Calculated properties

plumbous oxide (space group F-43m) | r²SCAN+rVV10 | energy relative to the P4/nmm structure 307.9 meV/atom
VPO5 (space group P4/nmm), started as P4/n | LDA+U | energy relative to the P4/nmm structure 0.00 meV/atom
FeAlGe (iron aluminum germanide) (space group Pnma) | TPSS (remark: doubtful: it includes the strain energy of another functional's geometry) | energy relative to the P4/nmm structure 54.16 meV/atom
zincblende tungsten monocarbide | hybrid DFT (HSE06) (remark: doubtful: it includes the strain energy of another functional's geometry) | energy relative to the P4/nmm structure 310.2 meV/atom
TiNiCu2 (space group F-43m) | MACE-MPA-0 (machine-learned potential) | energy relative to the P4/nmm structure 11.67 meV/atom
intermetallic ZrHfCu (space group I4mm) | WC (remark: doubtful: it includes the strain energy of another functional's geometry) | energy relative to the P4/nmm structure -2.36 meV/atom
In<sub>2</sub>AsSb (space group P4/nmm), started as Pmmn | hybrid DFT (HSE06) (remark: doubtful: it includes the strain energy of another functional's geometry) | energy relative to the P4/nmm structure -0.02 meV/atom
dizirconium silicide (space group P-62m) | LDA (VWN) (remark: doubtful: it includes the strain energy of another functional's geometry) | energy relative to the P4/nmm structure -36.72 meV/atom